Calculated properties

Q: What does DFT-r2SCAN give for the (11-20) surface of Zn3NiTi2O9 (space group P3c1) (no spin)?
A: The surface energy γ is 1.3 J/m2.